Simulation summary

Within PBEsol on r2SCAN+rVV10 geometries, an unsupported 6-cation-layer HfO2 (-111) slab cleaved from the monoclinic P21/c phase (bare slab, 2 Al_Hf + 1 V_O per 44 Å² cell, Al in the middle layers) (remark: not checked against measurements) is found to have an energy to dissolve Al from α-alumina, with the displaced host cations forming monoclinic HfO2 of 1.470 eV per Al and an unsigned change in vacuum-level step relative to the undoped film of 0.06 eV. an unsupported 6-cation-layer ZrO2 (-111) slab cleaved from the monoclinic P21/c phase (bare, doped with 1 Al for Zr and 1 interstitial H per 44 Å² cell, dopants in the middle layers) was studied in one-shot HSE06 on r2SCAN+rVV10 orbitals and geometries (remark: not checked against measurements), where its dopant solution energy (sources: corundum and H2O, sink: monoclinic ZrO2) equals 1.217 eV per Al.